V_N–H complex near the Al2O3/GaN(0001) interface, interface 2 (Al2O3 on N-polar GaN(000-1)), 0.9 Å into the GaN
functional: r²SCAN
remark: one site in one model; includes a wider rearrangement of the stack; the passivant doesn't stay bonded at the defect; an unsure charge correction; not checked against measurements
energy to release H into an interstitial site 5.1 Å into GaN, Fermi level mid-gap in GaN: 0.90 eV